First-principles data

DFT-HSE06 run on rutile titanium dioxide (P4_2/mnm, tetragonal), Cu_i center (remark: a lower state may be missing; less sure for a partly filled d or f shell; the host's gap is unsure; this method missed its lab check) finished: trap level Et − Ev (2+/3+) = 0.86 eV, trap depth Ec − Et (2+/3+) = 2.55 eV, trap level Et − Ev (1+/2+) = 2.65 eV, trap depth Ec − Et (1+/2+) = 0.76 eV, trap level Et − Ev (0/1+) = 3.21 eV, trap depth Ec − Et (0/1+) = 0.20 eV
DFT-HSE06 run on diamond (carbon), C_i-C_i complex, lowest formation energy configuration for each q finished: trap level Et − Ev (0/1+) = 0.16 eV, d(ET − EV)/dp, +1/0 level = 2 meV/GPa, pressure coefficient of EC − ε(+1/0) = 3 meV/GPa
r2SCAN+rVV10 with HSE06 band edges run on 2H-tungsten diselenide, Cu_W center (remark: less sure for a partly filled d or f shell; a charge may not be stable; this method missed its lab check) finished: trap level Et − Ev (0/1+) = 0.07 eV, trap depth Ec − Et (0/1+) = 1.44 eV
DFT-HSE06 run on WO3 (P21/c), H on O's site, on the 4e site with 2 W neighbours at a mean 1.91 Å (remark: a lower state may be missing; a less sure level; the host's gap is unsure; this method missed its lab check) finished: trap level Et − Ev (0/1+) = 2.82 eV, trap depth Ec − Et (0/1+) = 0.28 eV